{"compound": "monoclinic ordered PtS0.5Se1.5", "space_group": "No. 10", "system": "-1.5% uniaxial strain along [010]", "method": "PBE+D3(BJ)", "E_strained − E_unstrained [meV atom⁻¹]": 1.841, "stress along the uniaxial loading direction (positive for tension) [GPa]": -2.060}